With B1WC, we obtain for KGaSe$_{3}$ (Cmc2$_{1}$) an atomic volume of 26.5 A^3/atom. Calculations on K3Ag3Bi2 (R-3m) with MACE-MPA-0 (machine-learned potential) yield a ΔE$_{f}$ of -0.28 eV per atom. With r2SCAN, we obtain for Sc$_{2}$NiAl (P4/mmm) (with the lattice vectors of Sc$_{2}$NiIn) (remark: without LO-TO splitting) a highest phonon wavenumber at q = 0 (without LO–TO splitting) of 241 1/cm. With PBEsol, we obtain for HfAuGa (F$\bar{4}$3m) (remark: doubtful) a total (electronic + ionic) dielectric constant of 23.2.